First-principles data

* O4PbSn (P2/c): the study of doping limits (r2SCAN, against HSE06's band edges) p-type doping limit above the valence-band top 0.98 eV, n-type doping limit below the conduction-band bottom -2.39 eV
* Cs2S3 (Cmc21): the study of doping limits (r2SCAN+rVV10, against HSE06's band edges) p-type doping limit above the valence-band top -0.37 eV
* AgInS4Zn2 (I-4): the study of doping limits (r2SCAN, against HSE06's band edges) p-type doping limit above the valence-band top 0.65 eV, n-type doping limit below the conduction-band bottom 0.21 eV, higher doping limit 0.65 eV
* Pb4SBr6 (Cm): the study of doping limits (r2SCAN+rVV10, against HSE06's band edges) p-type doping limit above the valence-band top 1.54 eV, n-type doping limit below the conduction-band bottom 0.83 eV
* In2O5Sn (Pnma): the study of doping limits (r2SCAN, against HSE06's band edges) p-type doping limit above the valence-band top 2.16 eV, n-type doping limit below the conduction-band bottom -1.07 eV
* Ba3Sc4O9 (R-3): the study of doping limits (r2SCAN, against HSE06's band edges) p-type doping limit above the valence-band top 0.88 eV, n-type doping limit below the conduction-band bottom 0.28 eV
* high-temperature BaGeO3: the study of doping limits (r2SCAN, against HSE06's band edges) p-type doping limit above the valence-band top 1.29 eV
* Ag2CdGeSeTe3 (P1): the study of doping limits (r2SCAN+rVV10, against HSE06's band edges) p-type doping limit above the valence-band top 0.18 eV, n-type doping limit below the conduction-band bottom 0.39 eV, higher doping limit 0.39 eV
* AgGePS (Pca21): the study of doping limits (r2SCAN, against HSE06's band edges) p-type doping limit above the valence-band top 0.01 eV, n-type doping limit below the conduction-band bottom 0.32 eV
* BiO19Ta7 (P-6c2): the study of doping limits (r2SCAN, against HSE06's band edges) p-type doping limit above the valence-band top 1.68 eV
* CsGaP (C2/m): the study of doping limits (r2SCAN, against HSE06's band edges) p-type doping limit above the valence-band top -0.59 eV, n-type doping limit below the conduction-band bottom 0.19 eV, lower doping limit -0.59 eV